We ran LDA on cubic perovskite BaO<sub>3</sub>Ti (remark: doubtful) and found that its directional harmonic mean hole mass ⟨1/m<sub>h</sub>*⟩⁻¹ is 1.118 m_e.
We ran r2SCAN+rVV10 on high-temperature La<sub>2</sub>O<sub>6</sub>W (-2.25% isotropic strain within the (001) plane) (remark: doubtful) and found that its directional harmonic mean hole mass ⟨1/m<sub>h</sub>*⟩⁻¹ is 2.347 m_e.
We ran r2SCAN on BeSe [P63/mmc] and found that its directional harmonic mean hole mass ⟨1/m<sub>h</sub>*⟩⁻¹ is 0.393 m_e.
When 6H-SiC [P63mc] (+3.6% shear strain between [11-20] and [1-100]) is calculated with PBEsol, the directional harmonic mean hole mass ⟨1/m<sub>h</sub>*⟩⁻¹ is 0.655 m_e, the strain energy is 7.925 meV atom⁻¹ and the tangential stress is 6.767 GPa. As measured, SiC (6H, P63mc) has a hole mass of 1 m_e (p-type, Hall measurements).
When α-BiFeO<sub>3</sub> (sheared by +5.4% between the [0001] and [11-20] axes) is calculated with HSE06 (remark: doubtful: two programs disagree under PBEsol), the directional harmonic mean hole mass ⟨1/m<sub>h</sub>*⟩⁻¹ is 1.598 m_e.
We ran r2SCAN on NO<sub>2</sub>ScZr [No. 24] and found that its directional harmonic mean hole mass ⟨1/m<sub>h</sub>*⟩⁻¹ is 0.988 m_e.
When Cu<sub>2</sub>NaS<sub>4</sub>V [No. 111] (uniaxial [110] strain of -1.2%) is calculated with r2SCAN (remark: doubtful), the directional harmonic mean hole mass ⟨1/m<sub>h</sub>*⟩⁻¹ is 0.823 m_e.
We ran rSCAN on α-O<sub>5</sub>V<sub>2</sub> [No. 59] and found that its directional harmonic mean hole mass ⟨1/m<sub>h</sub>*⟩⁻¹ is 2.508 m_e.